With DFT-r2SCAN, we obtain for CrCmO4Cl [C2/m] an occupation n_3p per Cl atom of 5.4, a Cl 3p-band center vs. VBM (occupied states) of -1.22 eV, an occupation n_2p per O atom of 4.6 and an O 2p-band center vs. VBM (occupied states) of -3.20 eV.

Calculations on Sc₄NTe₃ [Cmmm, No. 65] with DFT-r2SCAN yield an occupation n_5p per Te atom of 4.6 and an occupied Te 5p band centre relative to EF of -3.89 eV.

With r²SCAN+rVV10, we obtain for C₁₅H₁₄N₃O₂Pd [P1̄, No. 2] an occupation n_2p per C atom of 2.7, a C 2p-band center vs. VBM (occupied states) of -5.60 eV, an occupation n_2p per O atom of 4.3 and an O 2p-band center vs. VBM (occupied states) of -5.70 eV.

With r²SCAN+rVV10, we obtain for Tl₃AsSe₃ [R3m, No. 160] an occupation n_4p per Se atom of 4.4 and a Se 4p-band center vs. VBM (occupied states) of -2.13 eV.

Calculations on Cs5PdAs2 [P63/mmc] with r²SCAN+rVV10 yield an occupation n_5p per Cs atom of 5.9, an occupied Cs 5p band centre relative to EF of -10.21 eV, an occupation n_4d per Pd atom of 9.4, an occupied Pd 4d band centre relative to EF of -2.20 eV, an occupation n_4s per As atom of 1.8 and an occupied As 4s band centre relative to EF of -9.49 eV.

With DFT-r2SCAN, we obtain for Ce₂N₂Se [P3̄m1, No. 164] an occupation n_4p per Se atom of 4.5 and a Se 4p-band center vs. VBM (occupied states) of -1.73 eV.

Calculations on Cs₃NbF₈ [P6₃mc, No. 186] with DFT-r2SCAN yield an occupation n_5p per Cs atom of 5.9, a Cs 5p-band center vs. VBM (occupied states) of -5.52 eV, an occupation n_4d per Nb atom of 2.1, a Nb 4d-band center vs. VBM (occupied states) of -4.98 eV, an occupation n_2p per F atom of 5.6 and a F 2p-band center vs. VBM (occupied states) of -2.96 eV.

Calculations on C₈H₈N₂O₂S₄Zn [P1̄, No. 2] with r²SCAN+rVV10 yield an occupation n_2p per C atom of 2.7, a C 2p-band center vs. VBM (occupied states) of -5.35 eV, an occupation n_2p per O atom of 4.7, an O 2p-band center vs. VBM (occupied states) of -3.77 eV, an occupation n_3p per S atom of 4.1 and a S 3p-band center vs. VBM (occupied states) of -3.34 eV.